the gas-phase dissociation Sr(C5Me5) → Sr + C5Me5 by PBE0-D3(BJ)//ωB97X-D3(BJ) (remark: not checked against measurements) => bond dissociation energy at 0 K 2.64 eV
vapor-phase elimination of atomic I from ZnHI to give ZnH by CCSD(T)//ωB97X-D3(BJ) (remark: not checked against measurements) => bond dissociation energy at 0 K 3.45 eV
reaction Ru(CO)(PF3)(g) → Ru(PF3)(g) + CO(g) by PBE0-D3(BJ)//ωB97X-D3(BJ) (remark: not checked against measurements; a ground state's spin is unsure) => bond dissociation energy at 0 K 1.92 eV
vapor-phase elimination of atomic H from AlHBr to give AlBr by PBE0-D3(BJ)//ωB97X-D3(BJ) (remark: not checked against measurements) => bond dissociation energy at 0 K 1.56 eV
the gas-phase dissociation PO → P + O by CCSD(T)//ωB97X-D3(BJ) (remark: not checked against measurements) => bond dissociation energy at 0 K 5.99 eV
the gas-phase dissociation n-C4H10 → nBu + H, parent molecule: butane by PBE0-D3(BJ)//ωB97X-D3(BJ) (remark: not checked against measurements) => bond dissociation energy at 0 K 4.13 eV
gas-phase dissociation Fe(dmbd)(CO)2 → Fe(dmbd)(CO) + CO, dmbd: 2,3-dimethylbutadiene by PBE0-D3(BJ)//ωB97X-D3(BJ) (remark: not checked against measurements; a ground state's spin is unsure) => bond dissociation energy at 0 K 1.29 eV
reaction Hf(NCO)3(g) → Hf(NCO)2(g) + NCO(g) by PBE0-D3(BJ)//ωB97X-D3(BJ) (remark: not checked against measurements) => bond dissociation energy at 0 K 5.39 eV